compound, system, theory, remark, base-10 logarithm of the forward reaction rate constant in s⁻¹ at 200 °C, base-10 logarithm of the forward reaction rate constant in s⁻¹ at 300 °C, base-10 logarithm of the forward reaction rate constant in s⁻¹ at 400 °C, "log10 of the site-normalized backward rate constant in s⁻¹ at unit coverages, 300 °C"
reaction Rh(cyclo[CCH2CH2CHCHCH2CH2CH])(acac)* → Rh(acac)* + cyclo[CCH2CH2CHCHCH2CH2CH]* on Rh(100), acac: acetylacetonate, harmonic transition-state theory on RPBE//rev-vdW-DF2, a much lower path may exist; DFT didn't follow the whole path, -2.4, 0.4, 2.5, 3.1